A surface Si atom (bonded to 3 Si, and to Si of the adsorbate; 0.3 Å below the adsorbate-free surface's top heavy atom) beside reacted SiH3(NMe2) (split into SiH3 (on Si) and C2H6N (on Si)) on bare Si(100) in the p(2×2) buckled-dimer reconstruction (coverage 0.85 per nm²) was studied in PBEsol ΔSCF on r²SCAN+rVV10 geometries (remark: its lab check passed, but had no case like this; other products may be lower), where its Si 2p3/2 binding energy (referenced to the vacuum level of the adsorbate-free surface, calibrated to one measured line) equals 104.27 eV and its Si 2p3/2 binding energy shift relative to the substrate peak equals -0.07 eV.
Within PBEsol ΔSCF on r²SCAN+rVV10 geometries, a surface Si atom (bonded to 4 O, and to O of the adsorbate; 1.5 Å below the adsorbate-free surface's top heavy atom) beside intact adsorbed Hf(OMe)4 on amorphous SiO2 bearing 4.1 OH groups per square nanometer (coverage 0.69 per nm²) (remark: its lab check passed, but had no case like this; one small patch, and a learned potential made the glass; the surface is metastable, as it has a lower form) is found to have a Si 2p3/2 binding energy (referenced to the vacuum level of the adsorbate-free surface, calibrated to one measured line) of 108.77 eV and a Si 2p3/2 binding energy shift relative to the substrate peak of 0.18 eV.
A surface Si atom (bonded to 4 Ni and Si, and to Si of the adsorbate; 0.1 Å above the adsorbate-free surface's top heavy atom) beside reacted trisilylamine (split into H7NSi3 (on Ni and Si), H (on Si) and H (on Ni)) on bare NiSi(010), in the setting Pnma, whose b is the shortest axis (coverage 0.89 per nm²) was studied in r²SCAN ΔSCF on r²SCAN+rVV10 geometries (remark: its lab check passed, but had no case like this; the thin slab distorts; the surface is metastable, as it has a lower form; other products may be lower), where its Si 2p3/2 BE (vs. EF, one-point calibration to experiment) equals 99.09 eV, its Si 2p3/2 binding energy shift relative to the substrate peak equals -0.48 eV, its Si 2p3/2 initial-state shift vs. the substrate line equals -0.48 eV and its relaxation contribution to the Si 2p3/2 chemical shift with respect to the substrate peak equals 0.00 eV.
A surface Si atom (bonded to 3 N, and to Cl of the adsorbate; 0.2 Å below the adsorbate-free surface's top heavy atom) beside reacted SiMe3Cl (split into C3H8Si (on N and Si), H (on N) and Cl (on Si)) on pristine β-Si3N4(0001) (coverage 0.67 per nm²) was studied in PBEsol ΔSCF on r²SCAN+rVV10 geometries (remark: its lab check passed, but had no case like this; the surface is metastable, as it has a lower form; other products may be lower), where its Si 2p3/2 binding energy (referenced to the vacuum level of the adsorbate-free surface, calibrated to one measured line) equals 107.47 eV and its Si 2p3/2 binding energy shift relative to the substrate peak equals 0.74 eV.
A Si atom (in C6H18N3Si; bonded to 3 N, and to Ru of the surface) of reacted SiH(NMe2)3 (split into C6H18N3Si (on Ru) and H (on Ru)) on bare Ru(0001) surface (coverage 0.99 per nm²) was studied in PBEsol ΔSCF on r²SCAN+rVV10 geometries (remark: its lab check passed, but had no case like this; other products may be lower), where its Si 2p3/2 BE (vs. EF, one-point calibration to experiment) equals 100.67 eV.
A surface Si atom (bonded to 3 Co and 3 Si, and to Co of the adsorbate; 0.1 Å above the adsorbate-free surface's top heavy atom) beside intact adsorbed CoCp(CO)2 on bare CoSi2(111), ending in a Si-Co-Si trilayer (coverage 0.91 per nm²) was studied in RPBE ΔSCF on r²SCAN+rVV10 geometries (remark: its lab check passed, but had no case like this; partly dissociated, with a bond stretched by over 18%), where its Si 2p3/2 BE (vs. EF, one-point calibration to experiment) equals 99.18 eV and its Si 2p3/2 binding energy shift relative to the substrate peak equals -0.32 eV.
A Si atom (in H4NSi3; bonded to H and N, and to 2 Ru and 2 Al of the surface) of reacted trisilylamine (split into H4NSi3 (on Al and Ru) and 5 × H (on Ru)) on bare (110) face of RuAl (coverage 1.00 per nm²) was studied in r²SCAN ΔSCF on r²SCAN+rVV10 geometries (remark: its lab check passed, but had no case like this; other products may be lower), where its Si 2p3/2 BE (vs. EF, one-point calibration to experiment) equals 99.44 eV.
Within r²SCAN ΔSCF on r²SCAN+rVV10 geometries, a Si atom (in C4H12N2Si; bonded to 2 N, and to 3 Rh of the surface) of reacted SiH2(NMe2)2 (split into C4H12N2Si (on Rh) and 2 × H (on Rh)) on bare Rh(111) surface (coverage 1.01 per nm²) (remark: its lab check passed, but had no case like this; other products may be lower) is found to have a Si 2p3/2 BE (vs. EF, one-point calibration to experiment) of 99.96 eV.
A Si atom (in SiH3; bonded to 3 H, and to 2 O of the surface) of reacted SiH3Cl (split into SiH3 (on Hf and O) and Cl (on Hf)) on hydroxylated monoclinic HfO2(-111), with 2.3 terminal OH and 2.3 bridging OH per nm² (coverage 0.76 per nm²) was studied in HSE06 ΔSCF on r²SCAN+rVV10 geometries (remark: its lab check passed, but had no case like this; other products may be lower), where its Si 2p3/2 binding energy (referenced to the vacuum level of the adsorbate-free surface, calibrated to one measured line) equals 106.71 eV.
A surface Si atom (bonded to 2 Si and 4 Ti, and to Ta of the adsorbate; 0.1 Å below the adsorbate-free surface's top heavy atom) beside reacted Ta(NMe2)5 (split into C8H24N4Ta (on Si and Ti) and C2H6N (on Ti)) on clean C54-TiSi2(001) (coverage 0.64 per nm²) was studied in PBEsol ΔSCF on r²SCAN+rVV10 geometries (remark: its lab check passed, but had no case like this; the thin slab distorts; the surface is metastable, as it has a lower form; other products may be lower), where its Si 2p3/2 BE (vs. EF, one-point calibration to experiment) equals 99.05 eV and its Si 2p3/2 binding energy shift relative to the substrate peak equals -0.11 eV.
Within HSE06 ΔSCF on r²SCAN+rVV10 geometries, a surface Si atom (bonded to 3 Si and Ge, and to Al of the adsorbate; 1.8 Å below the adsorbate-free surface's top heavy atom) beside reacted AlMe3 (split into C2H6Al (on Ge and Si) and CH3 (on Si)) on buckled-dimer Si0.5Ge0.5(100)p(2×2) surface without adsorbates (coverage 0.82 per nm²) (remark: its lab check passed, but had no case like this; one random arrangement of the alloy; other products may be lower) is found to have a Si 2p3/2 binding energy (referenced to the vacuum level of the adsorbate-free surface, calibrated to one measured line) of 104.37 eV and a Si 2p3/2 binding energy shift relative to the substrate peak of 0.14 eV.
Within PBEsol ΔSCF on r²SCAN+rVV10 geometries, a Si atom (in F3Si; bonded to 3 F, and to Mo of the surface) of reacted SiF4 (split into F3Si (on Mo) and F (on Mo)) on bare Mo(110) surface (coverage 0.89 per nm²) (remark: its lab check passed, but had no case like this; other products may be lower) is found to have a Si 2p3/2 BE (vs. EF, one-point calibration to experiment) of 101.72 eV.